Formula & Symmetry & System & Functional & Remark & Result \\
\hline
Nb2AlSb3 & P-4m2 & He_{i}× defect, 24-atom simulation cell & OFR2 & - & density of states within about 0.4 eV of the Fermi level 0.272 states/eV per atom \\
ScZnGaAl & Pmmm & Ti_{Sc} defect, 1 out of 8 & HSE06 & - & density of states within about 0.4 eV of the Fermi level 0.254 states/eV per atom \\
TiMo3S4Se4 & P3m1 & neutral S vacancy (site 1 of 4), 36-atom cell & rVV10 & - & density of states within about 0.4 eV of the Fermi level 0.259 states/eV per atom \\
CeRhP & I4_1md & - & PBEsol & - & density of states within about 0.4 eV of the Fermi level 2.243 states/eV per atom \\
TiCu2Al3 & Pm & - & HSE06 & - & density of states within about 0.4 eV of the Fermi level 0.303 states/eV per atom \\
Sc2FePt & Fm-3m & Al substituting for Fe, 1 in 8 & HSE06 & - & density of states within about 0.4 eV of the Fermi level 0.435 states/eV per atom; spin polarisation near the Fermi level -11.63 %; largest spin moment on one atom 1.807 μB \\
Pd9AuSn2 & P4/mmm & V_{Pd}× defect (site 1 of 4), 24-atom simulation cell & LDA & - & density of states within about 0.4 eV of the Fermi level 0.769 states/eV per atom \\
Pd2B & Pnnm & Bi_{Pd} defect, 1 out of 16 & HISS & - & density of states within about 0.4 eV of the Fermi level 0.193 states/eV per atom \\
Nb4O5 & P4_2/nmc & La_{Nb} defect, 1 out of 16 & HSE06 & - & density of states within about 0.4 eV of the Fermi level 0.169 states/eV per atom \\
Cr9CoIr2 & Immm & - & rMS-RPBEl & - & density of states within about 0.4 eV of the Fermi level 1.020 states/eV per atom; spin polarisation near the Fermi level 3.35 %; largest spin moment on one atom 1.568 μB \\
Pt8PdCu2 & C2/m & - & PBEsol & - & density of states within about 0.4 eV of the Fermi level 1.170 states/eV per atom; shear modulus (Hill average) 75.96 GPa; Young's modulus (Hill average) 207.6 GPa; Poisson's ratio (Hill average) 0.367; longitudinal speed of sound in a polycrystal 4.375 km/s; transverse speed of sound in a polycrystal 2.007 km/s \\
MoAl5 & P6_322 & Mg_{Al} defect (site 3 of 3), 1 out of 40 & HSE06 & - & density of states within about 0.4 eV of the Fermi level 0.149 states/eV per atom \\
ScZrPd6 & P4/mmm & V_{Zr}× defect, 32-atom simulation cell & mTASK & doubtful & density of states within about 0.4 eV of the Fermi level 0.606 states/eV per atom \\
Cu2Si & P-62m & V_{Cu}× defect (12-fold site), 27-atom simulation cell & OFR2 & - & density of states within about 0.4 eV of the Fermi level 0.269 states/eV per atom \\
Zr2IrPtSi2 & Pmn2_1 & Pt_{Si}× defect (next to 3 Ir, 1 Pt and 5 Zr), 24-atom simulation cell & PBEsol & - & density of states within about 0.4 eV of the Fermi level 0.529 states/eV per atom \\
Zn3Sb2 & P-1 & - & HSE06 & - & density of states within about 0.4 eV of the Fermi level 0.019 states/eV per atom \\
B2 TiRu & - & Cd_{Ru} defect, 1 out of 16 & PBEsol & - & density of states within about 0.4 eV of the Fermi level 0.390 states/eV per atom \\
Gd2Ni12As7 & P-6 & Ba substituting for Gd (18-fold site), 1 in 4 & PBEsol & - & density of states within about 0.4 eV of the Fermi level 0.624 states/eV per atom; spin polarisation near the Fermi level -6.40 %; net spin moment of the cell 21.21 μB; largest spin moment on one atom 6.980 μB \\
ZrTiSe4 & P2/m & Cl_{Se} defect (next to 1 Ti and 2 Zr), 1 out of 16 & LDA & - & density of states within about 0.4 eV of the Fermi level 0.386 states/eV per atom \\
Hf3Ti4TaN8 & R-3m & neutral Ti vacancy (site 1 of 2), 32-atom cell & r2SCAN & - & density of states within about 0.4 eV of the Fermi level 0.319 states/eV per atom \\
Nb3Mo3CN5 & P3m1 & C_{N}× defect (site 5 of 5), 48-atom simulation cell & PBEsol & - & density of states within about 0.4 eV of the Fermi level 0.428 states/eV per atom \\
LaPdGa & P31m & Zn_{Ga} defect, 1 out of 9 & HSE06 & - & density of states within about 0.4 eV of the Fermi level 0.518 states/eV per atom \\
La2Au4ZnGa3 & P-4m2 & - & vdW-DF3-opt1 & - & density of states within about 0.4 eV of the Fermi level 0.593 states/eV per atom \\
InSbS2 & R-3m & - & HSE06 & - & density of states within about 0.4 eV of the Fermi level 0.144 states/eV per atom \\
Na4TcO5 & I4 & V_{Na}× defect, 30-atom simulation cell & vdW-DF3-opt1 & - & density of states within about 0.4 eV of the Fermi level 0.437 states/eV per atom \\
Ti10Sn7 & P-31m & Hf_{Ti} defect (14-fold site), 1 out of 20 & r2SCAN & - & density of states within about 0.4 eV of the Fermi level 0.812 states/eV per atom \\
Ni3AgCu4 & Pmm2 & Ni_{Ag}× defect, 32-atom simulation cell & r2SCAN+rVV10 & - & density of states within about 0.4 eV of the Fermi level 0.803 states/eV per atom; spin polarisation near the Fermi level -51.88 %; net spin moment of the cell 5.731 μB; largest spin moment on one atom 0.588 μB \\
Ta2Nb5 & I4/mmm & - & r2SCAN & - & density of states within about 0.4 eV of the Fermi level 1.351 states/eV per atom \\
Sr3Au4Cu2 & C2/m & - & PBEsol & - & density of states within about 0.4 eV of the Fermi level 0.389 states/eV per atom \\
Zr2Nb & P4/nmm & - & optB86b-vdW & - & density of states within about 0.4 eV of the Fermi level 1.472 states/eV per atom \\
Zr2O & P-31m & V_{O}× defect (site 1 of 2), 27-atom simulation cell & r2SCAN & doubtful: the average over energy may be far from the value at the Fermi level itself, and can even change the other way & density of states within about 0.4 eV of the Fermi level 0.468 states/eV per atom \\
Cr8Co & I4/mmm & - & r2SCAN & - & density of states within about 0.4 eV of the Fermi level 0.800 states/eV per atom; spin polarisation near the Fermi level 12.61 %; largest spin moment on one atom 1.700 μB \\